{"compound": "chromium nickel phosphide CrNiP", "space_group": "Pnma", "system": "(010) surface, film 7.0 angstroms in thickness", "method": "DFT (PBEsol)", "remark": "not the ground state", "mean distance to the nearest neighbour [Å]": 2.240, "distance between the film's outermost nuclei [Å]": 5.367, "shortest distance between two atoms [Å]": 2.180}
{"compound": "Ta-V-Mn compound Ta4VMn5", "space_group": "P4/mmm", "system": "(101) surface, film 8.8 angstroms in thickness", "method": "r2SCAN meta-GGA", "mean distance to the nearest neighbour [Å]": 2.464, "distance between the film's outermost nuclei [Å]": 8.043, "shortest distance between two atoms [Å]": 2.255}
{"compound": "Ga4NP2As", "space_group": "Cm", "system": "(010) surface, 5.6 Å film", "method": "r2SCAN meta-GGA", "mean distance to the nearest neighbour [Å]": 2.135, "distance between the film's outermost nuclei [Å]": 4.384, "shortest distance between two atoms [Å]": 1.860}
{"compound": "cesium zinc arsenide CsZnAs", "space_group": "C2/m", "system": "(010) surface, film 4.2 angstroms in thickness", "method": "HSE06 hybrid DFT", "mean distance to the nearest neighbour [Å]": 2.774, "distance between the film's outermost nuclei [Å]": 3.656, "shortest distance between two atoms [Å]": 2.407}
{"compound": "Ta-Au-Al compound TaAuAl", "space_group": "P4/nmm", "system": "(100) surface, film 8.5 angstroms in thickness", "method": "r2SCAN meta-GGA", "mean distance to the nearest neighbour [Å]": 2.623, "distance between the film's outermost nuclei [Å]": 6.710, "shortest distance between two atoms [Å]": 2.579}
{"compound": "Zr2PtSi2Ge(100) surface", "space_group": "Pmn2_1", "system": "film 8.1 angstroms in thickness", "method": "r2SCAN meta-GGA", "mean distance to the nearest neighbour [Å]": 2.540, "distance between the film's outermost nuclei [Å]": 6.340, "shortest distance between two atoms [Å]": 2.360}
{"compound": "cesium sodium telluride CsNaTe", "space_group": "P4/nmm", "system": "(100) surface, film 13.1 angstroms in thickness", "method": "HSE06 hybrid DFT", "mean distance to the nearest neighbour [Å]": 3.298, "distance between the film's outermost nuclei [Å]": 10.60, "shortest distance between two atoms [Å]": 2.980}
{"compound": "Ni-Cu-Ga compound NiCu8Ga6", "space_group": "R-3", "system": "(10-11) surface, film 11.0 angstroms in thickness", "method": "r2SCAN meta-GGA", "mean distance to the nearest neighbour [Å]": 2.421, "distance between the film's outermost nuclei [Å]": 10.21, "shortest distance between two atoms [Å]": 2.325}